DFT results

At the r2SCAN meta-GGA level, wurtzite-phase CdS (P6_3mc) with an Br concentration of 2.8×10²⁰ cm⁻³ (1.39% of the S sites) (periodic array of neutral dopants, at the undoped r2SCAN+rVV10 lattice, no spin-orbit coupling) (remark: not checked against measurements) shows a doping-induced shift of the lowest sublevel of the split valence band edge of -0.249 eV, a spectral weight (SW) of the lowest of the levels split from the top of the valence band of 8 %, a doping-induced shift of the second-lowest sublevel of the split valence band edge of 0.002 eV and a weight of the second-lowest split VBM level in the spectral function of 90 %.
According to RPBE on r²SCAN geometries, vacancy-mediated zirconium diffusion in Mo3Al (Pm-3n, No. 223) (on Mo's site, paired with a vacancy of Mo) (remark: not checked against measurements; an upper bound; activation energies built on it missed their lab check) has a 3D migration barrier of 3.74 eV and an E_saddle,max (solute hops) − E_min (solute–vacancy pair) of 3.09 eV.
According to PBEsol on rescaled r²SCAN geometries, a self-supporting film (orientation (010), thickness 0.62 nm) of titanium disilicide (TiSi2) (Fddd, No. 70) (with a the shortest axis and c the longest, 9 atomic layers, both faces Si-terminated and cut 0.72 Å above the next Ti layer, with 4.9 N atoms/nm² adsorbed in an ordered layer on the top face) (remark: not checked against measurements; partly reconstructed from the ideal cut) has a [E(slab + n N) − E(slab) − (n/2) E(N2)]/n without ZPE of -0.48 eV.
At the r²SCAN+rVV10 level, ZnEt2 adsorbed on Ge(111), with one Cl on each top Ge atom (coverage 0.80 per nm², reacted: split into ZnC2H5Cl (with Cl from the surface, unbound) and C2H5 (on Ge), 1 Zn-C bond opened) (remark: not checked against measurements; other products may be lower) shows a reactive adsorption energy relative to the gas-phase molecule (negative = exothermic) of -1.54 eV.